DFT results

ScBiS2 [P1] by r2SCAN => heat of formation -1.44 eV atom⁻¹
HgZn2S3 [R3m] by PBEsol => heat of formation -0.58 eV atom⁻¹
yttrium palladium zinc germanide YPdZnGe2 [I-4m2] by BEEF-vdW => heat of formation -0.59 eV atom⁻¹
Ti2Co3Cu intermetallic [R-3m] by AM05 (remark: doubtful: it includes the strain energy of another functional's geometry) => heat of formation -0.22 eV atom⁻¹
TiPdPtIn intermetallic [F-43m] by r2SCAN => heat of formation -0.72 eV atom⁻¹
Nb2VIr [Ama2] by PBEsol => heat of formation -0.41 eV atom⁻¹
Sc3ZnAl2 intermetallic [P4/mmm] by AM05 => heat of formation -0.44 eV atom⁻¹
Mo3Cu2 intermetallic [I4/mmm] by PBEsol => heat of formation 0.24 eV atom⁻¹